cubic RuSi (Pm3̄m), Y in solid solution, rich limits set by the pure elements or spontaneous vacancies, ignoring other compounds by optB86b-vdW on r2SCAN geometries (remark: the same calculation in r2SCAN missed its lab check; may not be converged with the cell's size; this route is in doubt) → equilibrium activation energy Q for diffusion via Ru vacancies in the Ru-rich limit, measured from its lowest-energy site 6.45 eV, equilibrium E_a for Ru-vacancy-assisted diffusion from the ground-state site, Si-rich 4.65 eV